Simulation summary

At the B3LYP-D4/C-PCM with no outer waters level, the aqueous species IrCl2(H2O)4⁺ (octahedral, spin multiplicity 1) shows an Ir–Cl bond distance of 2.377 Å and an Ir–OH2 bond length of 2.072 Å.